{"compound": "gas-phase dissociative ionization e⁻ + WCl5(NCMe) → WCl5⁺ + MeCN + 2 e⁻", "system": "NCMe: acetonitrile", "method": "PBE0-D3(BJ)//ωB97X-D3(BJ)", "remark": "not checked against measurements", "thermochemical reaction threshold ΔE(0 K) [eV]": 9.40}
{"compound": "gas-phase dissociative ionization e⁻ + ZnMe2(NH3) → ZnMe(NH3)⁺ + CH3 + 2 e⁻", "method": "PBE0-D3(BJ)//ωB97X-D3(BJ)", "remark": "not checked against measurements", "thermochemical reaction threshold ΔE(0 K) [eV]": 8.05}
{"compound": "the gas-phase dissociative ionization e⁻ + SeO(OH)2 → SeO(OH) + OH⁺ + 2 e⁻", "method": "r²SCAN-D4//ωB97X-D3(BJ)", "remark": "not checked against measurements", "thermochemical reaction threshold ΔE(0 K) [eV]": 15.74}
{"compound": "gas-phase dissociative ionization e⁻ + PO(OMe) → PO⁺ + OCH3 + 2 e⁻", "method": "CCSD(T)//ωB97X-D3(BJ)", "remark": "not checked against measurements", "thermochemical reaction threshold ΔE(0 K) [eV]": 12.68}
{"compound": "fragmentation of an isolated GaF3(CO) molecule into GaF3⁻ and CO upon electron attachment", "method": "CCSD(T)//ωB97X-D3(BJ)", "remark": "not checked against measurements", "thermochemical reaction threshold ΔE(0 K) [eV]": -1.27}
{"compound": "GeHBr2 + Br⁺ + 2e⁻ channel in the electron ionization of gas-phase GeHBr3", "method": "ωB97M-V//ωB97X-D3(BJ)", "remark": "not checked against measurements", "thermochemical reaction threshold ΔE(0 K) [eV]": 14.90}
{"compound": "gas-phase dissociative ionization e⁻ + BMe2(NHMe) → BMe2 + NHMe⁺ (rearranged) + 2 e⁻", "method": "CCSD(T)//ωB97X-D3(BJ)", "remark": "not checked against measurements", "thermochemical reaction threshold ΔE(0 K) [eV]": 11.56}
{"compound": "gas-phase dissociative electron attachment e⁻ + SiCl2(NHMe2) → SiCl(NHMe2) + Cl⁻", "method": "PBE0-D3(BJ)//ωB97X-D3(BJ)", "remark": "not checked against measurements", "thermochemical reaction threshold ΔE(0 K) [eV]": 0.87}
{"compound": "the gas-phase ion-pair formation e⁻ + TiMe3 → TiMe2⁺ + CH3⁻ + e⁻", "method": "ωB97M-V//ωB97X-D3(BJ)", "remark": "not checked against measurements", "thermochemical reaction threshold ΔE(0 K) [eV]": 9.33}
{"compound": "gas-phase dissociative ionization e⁻ + SiMe3(SMe) → SiMe2(SMe) + CH3⁺ + 2 e⁻", "method": "PBE0-D3(BJ)//ωB97X-D3(BJ)", "remark": "not checked against measurements", "thermochemical reaction threshold ΔE(0 K) [eV]": 13.69}
{"compound": "reaction AlFCl2(g) + e⁻ → AlCl2⁺(g) + F⁻(g) + e⁻", "method": "ωB97M-V//ωB97X-D3(BJ)", "remark": "not checked against measurements", "thermochemical reaction threshold ΔE(0 K) [eV]": 11.01}
{"compound": "Co(CO)(PH3)⁺ + NO + 2e⁻ channel in electron ionization of gas-phase Co(CO)(NO)(PH3)", "method": "ωB97M-V//ωB97X-D3(BJ)", "remark": "not checked against measurements; unsure, as CCSD(T) disagrees; spin-contaminated", "thermochemical reaction threshold ΔE(0 K) [eV]": 7.54}